Within GGA-PBEsol, Ru₃Al (Pm3̄n) is found to have a density of 9.982 g/cm³, a mean distance to the nearest neighbour of 2.465 Å, a lattice constant a of 4.789 Å and a mean distance from the Ru site to its 14 nearest neighbours of 2.783 Å.